First-principles data

## In2B3Se3(001) surface (P-1, #2)
r2SCAN meta-GGA results
remark: perhaps lowered by a distortion
surface energy: 0.17 J/m²

## Pb3ZnO4 (lead zinc oxide) (P213, #198), (210) surface
r2SCAN meta-GGA results
surface energy: 0.42 J/m²

## Ac2ScAlO6 (actinium scandium aluminum oxide) (C2/m, #12)
r2SCAN meta-GGA results
density: 8.20 g/cm³
E_hull (compound itself excluded from the hull): 3 meV atom⁻¹
atomization energy per atom: 6.88 eV per atom

## ScSnS3 (scandium tin sulfide) (R-3, #148)
r2SCAN meta-GGA results
total magnetic moment per atom: 0.00 μ_B/atom

## ordered Hf0.5Ti1.5B2C (R3m, #160)
r2SCAN meta-GGA results
formation energy: -1.03 eV per atom

## HgCd3Ga4As4S4 (Pm)
r2SCAN+rVV10 results
volume: 23.7 Å^3/atom

## Rb4LiSn8TeI2BrCl16 (P1, #1)
HSEsol results
theoretical smallest direct gap: 2.86 eV
density: 3.64 g/cm³

## ScRuNOF6 (Cm, #8)
HSE06 hybrid DFT results
theoretical smallest direct gap: 4.17 eV

## Al2SeS2 (P3m1)
HSE06+D3 results
volume: 19.8 Å^3/atom

## SbAsTe2Se (R3m, #160)
HSE06 with spin-orbit coupling results
ΔE_g (smallest vertical gap minus band gap, HSE06 with SOC): 0.00 eV
HSE06 band gap reduction due to spin-orbit coupling: 0.34 eV

## K2Cu3S2Br (R-3m, #166)
the Wannier-Mott model (on r2SCAN's masses and permittivity) results
exciton binding energy in the hydrogenic Wannier model: 0.216 eV
Wannier-Mott exciton radius: 7.6 angstrom

## SmAcBe2O5 (samarium actinium beryllium oxide) (C2, #5)
r2SCAN meta-GGA results
bulk elastic modulus: 146 GPa

## NaSnCl3 (sodium tin chloride) (R3c, #161)
r2SCAN meta-GGA results
volume: 30.2 Å^3/atom

## Ta5As4 (tantalum arsenide) (I4/m, #87)
r2SCAN meta-GGA results
theoretical E_g: 0.00 eV

## CsSn2GeSb3 (Pnma, #62), temperature: 300
r2SCAN meta-GGA results
lattice thermal conductivity along the c axis at 300 K (BTE, r2SCAN): 0.20 W/m·K

## C15 LuCo2
DFT (PBEsol) results
mean linear thermal expansion coefficient at 300 K (full QHA, PBEsol): 11.9 ×10⁻⁶ K⁻¹
fraction of the positive expansion contribution compensated by NTE modes (mode Grüneisen parameter γ_i < 0) at 300 K, calculated with PBEsol: 0.00 %

## NaLuMg2Cd4Te8 (P-3m1, #164)
r2SCAN+rVV10 results
theoretical smallest direct gap: 1.67 eV

## KPbTiTaO6 (R3m, #160)
r2SCAN meta-GGA results
total magnetic moment per atom: 0.00 μ_B/atom

## Pt2HfO6 (platinum hafnium oxide) (P42/mnm, #136)
r2SCAN meta-GGA results
density: 10.66 g/cm³
E_hull (compound itself excluded from the hull): 58 meV atom⁻¹
atomization energy per atom: 5.49 eV per atom

## CoGe2 (Cmce), (201) surface, no spin
r2SCAN meta-GGA results
surface energy: 1.21 J/m²

## YCu3Sc2S6 (yttrium copper scandium sulfide) (P2/m, #10)
r2SCAN meta-GGA results
total magnetic moment per atom: 0.00 μ_B/atom

## V2CrMnSi (vanadium chromium manganese silicide) (R3m, #160)
r2SCAN meta-GGA results
r2SCAN full-QHA average linear CTE at 300 K: 9.6 ×10⁻⁶ K⁻¹
fraction of the positive contribution to thermal expansion canceled by modes with negative Grüneisen parameters at 300 K (r2SCAN): 0.00 %

## Na2HgGeS4 (I-42m, #121)
r2SCAN meta-GGA results
remark: or more
effective hole mass m_h* along the direction of largest mass: 50 mₑ

## Li4Ca(O2)3 (P-6c2, #188)
r2SCAN+rVV10 results
volume: 10.4 Å^3/atom

## intermetallic HfNb (Imma, #74)
r2SCAN meta-GGA results
volume: 20.1 Å^3/atom

## VF2 (P-3m1)
r2SCAN+U+rVV10 results
density: 4.04 g/cm³
E_hull (compound itself excluded from the hull): 104 meV atom⁻¹
expt.: VF2 (tetragonal, P42/mnm): density 3960 kg/m³

## Hg2Ta3Se6 (mercury tantalum selenide) (P3m1, #156), (0001) surface
r2SCAN+rVV10 results
surface energy: 0.19 J/m²

## ScMg4Hf3Ir8 (Pm-3m)
r2SCAN meta-GGA results
bulk elastic modulus: 193 GPa

## TiNb2C3 (titanium niobium carbide) (I41/amd, #141)
anisotropic Eliashberg theory in r2SCAN results
r2SCAN superconducting critical temperature from the anisotropic Eliashberg equations with any spin–orbit coupling (SOC) correction applied: 6.7 K

## intermetallic TiW3 (Immm, #71)
r2SCAN, from the Fermi surface results
mean free-carrier plasma frequency ω_pl: 5.71 eV

## SrHf3C2N2 (R-3m, #166)
r2SCAN meta-GGA results
density: 10.49 g/cm³
E_hull (compound itself excluded from the hull): 40 meV atom⁻¹
atomization energy per atom: 7.03 eV per atom
DOS at the Fermi level: 0.10 per eV per atom

## GaSiPN4 (I212121), (211) surface
r2SCAN meta-GGA results
remark: may be polar
surface energy: 2.46 J/m²